Calculated properties

Crystal & Symmetry & Case & Method & Remark & Defect formation energy [eV] \\
\hline
tetragonal PdZnF4 & No. 82 & neutral F self-interstitial, 24-atom cell, chemical potentials of the pure elements & DFT-PBEsol & - & -1.24 \\
orthorhombic Cs2AgAs & No. 63 & neutral Ag-site vacancy, 32-atom cell, chemical potentials of the pure elements & PET-OMat-S (machine-learned potential) & - & 0.97 \\
monoclinic ordered Mg0.75Zn0.25O & No. 12 & neutral Zn-on-Mg antisite defect (site 2 of 3), 32-atom cell, chemical potentials of the pure elements & DFT-PBEsol & - & 2.57 \\
SrRhAs & P63/mmc & neutral Sr interstitial, 24-atom cell, from the pure elements & DFT (LDA) & doubtful: it includes the strain energy of another functional's geometry & 2.00 \\
monoclinic TiMo3S7Se & No. 6 & neutral S-on-Mo antisite defect (next to 5 S and 1 Se), 24-atom cell, chemical potentials of the pure elements & vdW-DF-cx & doubtful: it includes the strain energy of another functional's geometry & 5.22 \\
Pb3Sn3S4Se2 & P3m1 & neutral Pb vacancy (site 1 of 3), 36-atom cell, from the pure elements & N12 & - & 1.03 \\
tetragonal Ti5GaSb2 & No. 140 & neutral Ga-on-Ti antisite defect (6-fold site), 32-atom cell, chemical potentials of the pure elements & DFT (r2SCAN) & - & 1.48 \\
rhombohedral CsRb2BiF6 & No. 146 & neutral F-site vacancy (site 1 of 2), 40-atom cell, chemical potentials of the pure elements & SevenNet-l3i5 (machine-learned potential) & - & 4.19 \\
cubic NaSrAs & No. 216 & neutral Li at an interstitial site, 24-atom cell, chemical potentials of the pure elements & r2SCAN+D4 & doubtful: it includes the strain energy of another functional's geometry & 0.95 \\
trigonal Ag3Cu2Al3 & No. 156 & neutral Cu-site vacancy (next to 3 Al and 9 Cu), 32-atom cell, chemical potentials of the pure elements & hybrid DFT (HSE06) & doubtful: it includes the strain energy of another functional's geometry & 0.80 \\
trigonal Sc3Pt2Sn3 & No. 157 & neutral Sc-on-Sn antisite defect, 24-atom cell, chemical potentials of the pure elements & BEEF-vdW & doubtful: it includes the strain energy of another functional's geometry & -0.17 \\
trigonal HgZnSeTe & No. 156 & neutral Zn-site vacancy (next to 3 Se and 1 Te), 32-atom cell, chemical potentials of the pure elements & DFT (LDA) & - & 2.01 \\
tetragonal ordered Sn0.0625Si0.4375Ge0.5 & No. 111 & neutral Si-site vacancy (site 3 of 4), 32-atom cell, chemical potentials of the pure elements & DFT (r2SCAN) & - & 2.73 \\
orthorhombic Ta2MoN3 & No. 26 & neutral N-site vacancy (next to 4 Mo and 1 Ta), 24-atom cell, chemical potentials of the pure elements & DFT (r2SCAN) & - & 0.66 \\
monoclinic ordered Sn0.375Si0.625 & No. 6 & neutral Si-site vacancy (site 5 of 5), Sn-rich case, periodic cell with 32 atoms & DFT (r2SCAN) & - & 2.93 \\
Mg3Cd2HgTe6 & Cm & neutral Te vacancy (site 3 of 6), 36-atom cell, from the pure elements & DFT-PBEsol & - & 1.95 \\
rhombohedral Sc6InN7 & No. 148 & neutral Sc-site vacancy, 28-atom cell, chemical potentials of the pure elements & DFT (r2SCAN) & - & 9.96 \\
trigonal B6P2AsSb3 & No. 156 & neutral Sb self-interstitial, 48-atom cell, chemical potentials of the pure elements & hybrid DFT (HSE06) & doubtful: it includes the strain energy of another functional's geometry & 7.29 \\
tetragonal YPdBC & No. 129 & neutral B-site vacancy, 32-atom cell, chemical potentials of the pure elements & PET-MAD-S 1.6 (machine-learned potential) & - & 2.67 \\
monoclinic Tl2PbHfSe4 & No. 15 & neutral Pb-on-Tl antisite defect, 32-atom cell, chemical potentials of the pure elements & MS0 & doubtful: it includes the strain energy of another functional's geometry & 1.16 \\
monoclinic La3InO3 & No. 12 & neutral C at an interstitial site, 28-atom cell, chemical potentials of the pure elements & DFT-PBEsol & doubtful: it relaxed to a cell whose proportions differ from the given one's by over 8% & 1.53 \\
monoclinic Hf2Sn2S5Se3 & No. 6 & neutral Se-site vacancy (site 3 of 3), 24-atom cell, chemical potentials of the pure elements & optB86b-vdW & doubtful: it includes the strain energy of another functional's geometry & 3.72 \\
trigonal Al2BP2As & No. 156 & neutral As-site vacancy, 54-atom cell, chemical potentials of the pure elements & r2SCAN+D3(BJ)-ATM & - & 4.13 \\
trigonal In3Al5N7P & No. 156 & neutral Al-site vacancy (site 5 of 5), 48-atom cell, chemical potentials of the pure elements & mBEEF & doubtful: it includes the strain energy of another functional's geometry & 0.67 \\